compound	symmetry	system	method	result	lab value
theta-Al2O3	-	-1% biaxial strain in the (001) plane	PBE	theoretical smallest direct gap 4.889 eV	unstrained Al2O3 (sapphire, R-3c): band gap 9.0 eV
InGa2P3	P3m1	-2.4% biaxial strain in the (11-20) plane	PBE	strain normal to the (11-20) plane 1.535 %	-